{"compound": "ZrTiSe4", "space_group": "P2/m, monoclinic", "method": "rev-vdW-DF2", "heat of formation [eV atom⁻¹]": -1.2}
{"compound": "Ni2Pd4GaSi5", "space_group": "Pmn21", "method": "DFT (r2SCAN)", "shear modulus [GPa]": 68, "E [GPa]": 179}
{"compound": "Sr4Se3S", "space_group": "Pm-3m", "method": "r²SCAN+rVV10", "cell volume per atom [A^3/atom]": 30}
{"compound": "La4Os12Ir3As49", "space_group": "R-3, rhombohedral", "system": "H_i center", "method": "DFT (r2SCAN)", "binding energy of a single interstitial H atom [eV]": -1.16, "V(host + one H atom) − V(host) [Å3]": 4.8, "net cell magnetic moment change ΔM for one added H atom [μ_B]": 0.00}